| Formula | Symmetry | Case | Functional | Remark | Result |
|---|---|---|---|---|---|
| Pd2B2O5 | Pmma | - | DFT-r2SCAN | - | net moment 0.00 μB/atom |
| Li<sub>2</sub>ScMgSnSb | P3m1, trigonal | - | DFT-r2SCAN | without scattering by electrons; metallic, and in good metals electrons carry most of the heat; the lattice part leaves out scattering by electrons, so may be too high | lattice thermal conductivity along a at 300 K by the Boltzmann equation in r2SCAN 2.12 W/(m K); lattice thermal conductivity along b at 300 K by the Boltzmann equation in r2SCAN 2.12 W/(m K); lattice thermal conductivity along c at 300 K by the Boltzmann equation in r2SCAN 2.05 W/(m K); mean lattice thermal conductivity with one isotope of each element at 300 K by the Boltzmann equation in r2SCAN 2.11 W/(m K); lattice thermal conductivity in its best direction at 300 K by the Boltzmann equation in r2SCAN 2.12 W/(m K) |
| AlV<sub>2</sub>O<sub>6</sub> | P4<sub>2</sub>/mnm, tetragonal | - | DFT-r2SCAN | - | density 4.42 g/cm³; energy above competing phases 67 meV/atom; cohesive energy 6.05 eV/atom |
| Ba8Pb2Sn3Sb3O24 | Pm-3m | - | DFT-r2SCAN | the magnetic order is undecided | largest atomic moment 0.08 μB; magnetisation 0.01 T; size of the spin polarisation at Fermi level 8 % |
| Hf<sub>3</sub>SnO<sub>8</sub> | Immm, orthorhombic | - | DFT-r2SCAN | - | volume 12.5 Å³/atom |
| Bi2O2S | Pnnm | wavelength: 193 | HSE06 with independent particles | - | absorption coefficient at 193 nm on HSE06's bands 132.27 per μm; electronic permittivity by independent particles on HSE06's bands 8.15 |
| BaSr3Mn4O12 | Im-3m | - | r2SCAN+U | - | largest atomic moment 2.53 μB; magnetisation 0.00 T; lead of parallel spins over the best other order -63 meV per magnetic atom |
| SrCrRhO<sub>4</sub> | Pnma, orthorhombic | - | DFT-HSE06 | - | calculated least direct gap 3.21 eV |
| Ir<sub>3</sub>Ge<sub>2</sub>Te | P2<sub>1</sub>2<sub>1</sub>2<sub>1</sub>, orthorhombic | spin polarization neglected | r2SCAN+rVV10 | - | density 14.04 g/cm³; cohesive energy 5.72 eV/atom; states at Fermi level 0.186 per eV per atom |
| MgCu<sub>2</sub>Ga | P6<sub>3</sub>/mmc, hexagonal | - | DFT-r2SCAN | - | calculated band gap 0.00 eV |
| BiTe<sub>2</sub> | C2/m, monoclinic | - | r2SCAN+rVV10 | - | energy of formation -0.06 eV/atom |
| beta1-PdZn | - | - | DFT-r2SCAN | - | density 10.25 g/cm³; cohesive energy 3.38 eV/atom; states at Fermi level 0.204 per eV per atom |
| MoTc2C2 | P63/mmc | (10-13) surface | DFT-r2SCAN | - | work function 4.49 eV |
| LiBO<sub>2</sub> | R-3m, rhombohedral | - | HSE06, on the structure from r2SCAN | - | electronic permittivity in HSE06 2.38 |
| ordered Cd<sub>0.5</sub>Zn<sub>0.5</sub>O | Pmc2<sub>1</sub>, orthorhombic | - | DFT-HSE06 | - | calculated least direct gap 1.59 eV; density 6.24 g/cm³; energy above competing phases 23 meV/atom |
| LiBF<sub>4</sub> (112) surface | Cmcm, orthorhombic | - | r2SCAN+rVV10 | - | ionization energy 10.19 eV |
| NaSrMg | P3m1 | - | DFT-r2SCAN | - | net moment 0.00 μB/atom |
| Cu<sub>3</sub>Mg<sub>2</sub>SbO<sub>6</sub> | C2/m, monoclinic | temperature: 300 | Boltzmann equation in PET-MAD, on a structure that the potential relaxed and DFT didn't | - | share of the lattice thermal conductivity that is tunnelling between modes at 300 K by the Boltzmann equation in a learned potential 1.43 %; share of the heat-carrying phonons' scattering that is by four-phonon collisions at 300 K by the Boltzmann equation in a learned potential 12.3 %; free path beyond which half of the heat is carried at 300 K by the Boltzmann equation in a learned potential 88.7 nm; lattice thermal conductivity along a at 300 K by the Boltzmann equation in a learned potential 14.44 W/(m K); lattice thermal conductivity along b at 300 K by the Boltzmann equation in a learned potential 9.86 W/(m K); lattice thermal conductivity along c at 300 K by the Boltzmann equation in a learned potential 35.47 W/(m K) |
| GaSi<sub>2</sub>PO<sub>2</sub>N<sub>4</sub> | P1, triclinic | temperature: 300 | DFT-r2SCAN | - | lattice thermal conductivity in its best direction at 300 K by the Boltzmann equation in r2SCAN 45.71 W/(m K); mean lattice thermal conductivity with one isotope of each element at 300 K by the Boltzmann equation in r2SCAN 41.81 W/(m K); share of the heat-carrying phonons' scattering that is by four-phonon collisions at 300 K by the Boltzmann equation in r2SCAN 5.9 %; free path beyond which half of the heat is carried at 300 K by the Boltzmann equation in r2SCAN 312.4 nm; lattice thermal conductivity along a at 300 K by the Boltzmann equation in r2SCAN 38.88 W/(m K); lattice thermal conductivity along b at 300 K by the Boltzmann equation in r2SCAN 36.19 W/(m K) |
| Te3S | P3121 | temperature: 300, carriers: electrons, doping: 19 | DFT-r2SCAN | - | mobility of electrons at 300 K by AMSET along the second-best axis 77 cm²/(V s); share of polar phonons in the pure crystal's scattering of electrons at 300 K 79 %; rate at which polar phonons scatter electrons in the pure crystal at 300 K 29.4 per ps; mobility with 10¹⁹ electrons per cm³ at 300 K by AMSET 67 cm²/(V s); conductivity with 10¹⁹ electrons per cm³ at 300 K by AMSET 107 S/cm; peak power factor with electrons at 300 K by AMSET along the best axis 17.6 μW/(cm K²) |
| Gd<sub>3</sub>O<sub>3</sub>N | I4<sub>1</sub>32, cubic | - | DFT-r2SCAN | - | energy of formation -3.02 eV/atom |
| Co<sub>4</sub>Ni<sub>4</sub>Cu | I4/mmm, tetragonal | - | DFT-r2SCAN | - | net moment 1.13 μB/atom |
| W<sub>2</sub>O<sub>5</sub> | C2/c, monoclinic | - | r2SCAN+U | - | shear modulus 75 GPa; Young's modulus 193 GPa |
| Ba<sub>2</sub>ErPaO<sub>6</sub> | C2/m, monoclinic | - | r2SCAN+rVV10 | - | volume 16.4 Å³/atom |